Relaxed structures from a DFT study of the recoil ejection of Ge from the surface of initially bare Ge(100), with buckled dimers (p(2×2)), then modified (added O: 0.8 per nm²)

They can include metastable forms, forms that only their symmetry keeps from distorting, and reference structures, such as a clean host or a free molecule. Many lattices were held, and may come from another functional. Learned potentials proposed many of the starting structures, and made any amorphous part.

A slab (56 Ge, 16 H and 1 O atoms), relaxed in r2SCAN with the first 32 atoms held:
73
Lattice="11.3135 0 0 0 11.3135 0 0 0 23.9" pbc="T T F"
H 3.683 0.842 2.007
H 9.322 0.855 2
H 4.815 1.974 2.007
H 10.459 1.992 2
H 0.855 3.665 2
H 6.498 3.683 2.007
H 1.992 4.802 2
H 7.63 4.815 2.007
H 3.665 6.511 2
H 9.34 6.498 2.007
H 4.802 7.649 2
H 10.472 7.63 2.007
H 0.842 9.34 2.007
H 6.511 9.322 2
H 1.974 10.472 2.007
H 7.649 10.459 2
Ge 2.828 0 2.938
Ge 8.485 0 2.938
Ge 0 2.828 2.938
Ge 5.657 2.828 2.938
Ge 2.828 5.657 2.938
Ge 8.485 5.657 2.938
Ge 0 8.485 2.938
Ge 5.657 8.485 2.938
Ge 1.414 1.414 4.352
Ge 7.071 1.414 4.352
Ge 4.243 4.243 4.352
Ge 9.899 4.243 4.352
Ge 1.414 7.071 4.352
Ge 7.071 7.071 4.352
Ge 4.243 9.899 4.352
Ge 9.899 9.899 4.352
Ge 8.52 2.802 5.766
Ge 2.784 2.873 5.764
Ge 0.007 5.65 5.767
Ge 5.66 5.664 5.766
Ge 2.855 8.45 5.766
Ge 8.442 8.528 5.775
Ge 5.667 11.303 5.768
Ge 11.306 11.31 5.766
Ge 4.219 1.437 7.091
Ge 7.109 4.245 7.129
Ge 9.882 7.089 7.111
Ge 1.412 9.861 7.128
Ge 9.911 1.387 7.238
Ge 4.269 7.059 7.238
Ge 1.391 4.266 7.269
Ge 7.049 9.92 7.282
Ge 2.827 0 8.489
Ge 5.657 2.83 8.49
Ge 8.503 5.69 8.551
Ge 11.281 8.467 8.551
Ge 8.502 0.007 8.725
Ge 0.001 2.792 8.701
Ge 2.865 5.654 8.701
Ge 5.649 8.468 8.724
Ge 1.569 1.449 10.077
Ge 7.1 1.558 10.072
Ge 4.206 4.086 10.079
Ge 9.712 4.106 10.06
Ge 7.191 7.123 10.126
Ge 1.55 7.257 10.06
Ge 9.846 9.779 10.126
Ge 4.098 9.869 10.072
Ge 6.338 4.96 10.85
Ge 0.695 10.632 10.849
Ge 4.96 0.696 10.861
Ge 10.989 5.981 10.947
Ge 3.263 2.391 11.698
Ge 8.005 3.256 11.715
Ge 2.4 8.965 11.715
Ge 8.663 8.306 11.904
O 9.98 6.992 11.973
